First-principles data

| crystal | space group | theory | remark | low-frequency dielectric constant |
|---|---|---|---|---|
| Ca4MgZnP2As2 | Cm | PBEsol | doubtful | 17.0 |
| monoclinic ordered Al0.5Ga0.5O | Cc, #9 | r2SCAN+D3(BJ)-ATM | - | 6.9 |